Calculated properties

When ordered AuIn0.5Al0.5Te2 in I-42m is calculated with PET-OMat-S (machine-learned potential), the atomic volume is 32.7 A^3/atom.
When Sc3HfTi4N8 in C2/m is calculated with GGA-PBEsol, the ΔHf is -1.97 eV atom⁻¹.
We ran HSE on the (100) surface of YIrPtSi2 in P4/nmm (d_slab = 6.1 Å) and found that its workfunction is 4.32 eV.
We ran LDA on a B atom occupying a Be lattice site in BeHgS2 in P-4m2 (1/8 substitution) and found that its calculated maximum gap around the Fermi energy is 0.834 eV and its calculated highest occupied to lowest unoccupied eigenvalue gap is 0.000 eV.
When a 2D sheet of AgNCO in P21/m (3-layer stack) is calculated with LDA, the CBM depth below vacuum is 4.64 eV.
We ran PET-OMat-S (machine-learned potential) on a neutral Cd vacancy (site 1 of 2) in Cd3Zn2Te5 in I-4m2 (30-atom cell, from the pure elements) and found that its formation enthalpy is 2.26 eV.
When AgRhF5 in C2/c is calculated with r²SCAN, the unit-cell parameter a is 7.659 Å, the b is 7.726 Å and the unit-cell edge length c is 7.383 Å.
When an Au atom occupying a W lattice site in 2H-WTe2 (1/8 substitution) is calculated with mTASK (remark: doubtful: the moment doesn't fit the electron count, so bands are partly filled on this k-mesh), the total spin magnetic moment of the cell is 0.772 Bohr magnetons and the maximum atom-resolved spin moment is 0.887 Bohr magnetons.